1. ScCd3AlO6 (R3m): MACE-MPA-0 (machine-learned potential) lowest optical phonon frequency at Γ (imaginary shown as negative) 27.48 cm⁻¹
2. ferroelectric orthorhombic HfO2: r²SCAN lowest optical phonon frequency at Γ (imaginary shown as negative) 122.0 cm⁻¹, mean phonon thermal conductivity κph at a temperature of 300 K 10.98 W/m·K, Tr(κL)/3 at room temperature with zero isotopic mass variance 11.01 W/m·K [measured: HfO2 (monoclinic, P21/c): thermal conductivity 1.14 W/(m K)]
3. L21 TaNi2Al, +1% (001) biaxial strain: GGA-PBEsol lowest optical phonon frequency at Γ (imaginary shown as negative) 123.3 cm⁻¹
4. monoclinic V2MoTe6 (C2/m, No. 12), uniaxial strain ∥ [010]: -2.25%: r2SCAN+D3(BJ) lowest optical phonon frequency at Γ (imaginary shown as negative) 55.50 cm⁻¹
5. rhombohedral Zn2AlBiO6 (R3, No. 146): SevenNet-l3i5 (machine-learned potential) lowest optical phonon frequency at Γ (imaginary shown as negative) 96.84 cm⁻¹
6. trigonal Sr3NbSn2O9 (P-3m1, No. 164), using the Ba3NbSn2O9 cell parameters: GGA-PBEsol lowest optical phonon frequency at Γ (imaginary shown as negative) -145.2 cm⁻¹
7. monoclinic LaAlTe2 (Pm, No. 6): HSE lowest optical phonon frequency at Γ (imaginary shown as negative) 76.73 cm⁻¹
8. tetragonal Hg5S3Te2 (I-4m2, No. 119), using the Cd5S3Te2 cell parameters: MACE-MPA-0 (machine-learned potential) lowest optical phonon frequency at Γ (imaginary shown as negative) 15.84 cm⁻¹
9. GeTe2 (P-3m1), on the lattice of PtTe2: GGA-PBEsol lowest optical phonon frequency at Γ (imaginary shown as negative) 133.8 cm⁻¹
10. hexagonal RuCu3 (P-6m2, No. 187): HSE lowest optical phonon frequency at Γ (imaginary shown as negative) 72.89 cm⁻¹
11. L12 FePt3 (Pm-3m), +1.5% uniaxial strain along [110]: r²SCAN (remark: not the ground state) lowest optical phonon frequency at Γ (imaginary shown as negative) 96.64 cm⁻¹
12. AgCuGa2O4 (P-6m2), at 1.5 GPa: GGA-PBEsol lowest optical phonon frequency at Γ (imaginary shown as negative) 45.22 cm⁻¹
13. Ga4PAs2Sb (Pmm2): r²SCAN lowest optical phonon frequency at Γ (imaginary shown as negative) 61.96 cm⁻¹, mean phonon thermal conductivity κph at a temperature of 300 K 23.98 W/m·K, Tr(κL)/3 at room temperature with zero isotopic mass variance 24.53 W/m·K
14. Hg5S2SeTe2 (C2/m): PET-OMat-S (machine-learned potential) lowest optical phonon frequency at Γ (imaginary shown as negative) -59.25 cm⁻¹
15. tetragonal CdHg2Zn2Se5 (I-4m2, No. 119): LDA lowest optical phonon frequency at Γ (imaginary shown as negative) 23.66 cm⁻¹
16. EuInAlGe2 (P3m1): GGA-PBEsol lowest optical phonon frequency at Γ (imaginary shown as negative) 69.93 cm⁻¹
17. LuPt2Si2 (I4/mmm): r²SCAN lowest optical phonon frequency at Γ (imaginary shown as negative) 45.30 cm⁻¹
18. orthorhombic Nb2PtAl3 (Cmmm, No. 65), +1% (001) biaxial strain: GGA-PBEsol lowest optical phonon frequency at Γ (imaginary shown as negative) 65.07 cm⁻¹
19. ω-Nb (P6/mmm): HSEsol lowest optical phonon frequency at Γ (imaginary shown as negative) -172.2 cm⁻¹
20. 8H-SiC (P63mc): MACE-MPA-0 (machine-learned potential) lowest optical phonon frequency at Γ (imaginary shown as negative) 104.0 cm⁻¹
21. tetragonal LaNi2B2C (I4/mmm, No. 139): r²SCAN lowest optical phonon frequency at Γ (imaginary shown as negative) 140.1 cm⁻¹
22. orthorhombic Cu2SiS3 (Imm2, No. 44): GGA-PBEsol lowest optical phonon frequency at Γ (imaginary shown as negative) 70.44 cm⁻¹
23. rhombohedral LiLaTe2 (R-3m, No. 166): r²SCAN lowest optical phonon frequency at Γ (imaginary shown as negative) 86.84 cm⁻¹, relative permittivity εr (electronic contribution, averaged over directions) 7.165, long-wavelength refractive index n∞ averaged over polarisation directions 2.677, optical anisotropy Δn (ne − no) -0.181
24. tetragonal YbNi2Si2 (I4/mmm, No. 139), +1.5% (100) biaxial strain, out-of-plane dimension fixed: MACE-MPA-0 (machine-learned potential) lowest optical phonon frequency at Γ (imaginary shown as negative) 120.9 cm⁻¹